DFT results

With PBEsol+D3, we obtain for a sheet of BiSbTe3 a theoretical minimum vertical band gap of 1.058 eV.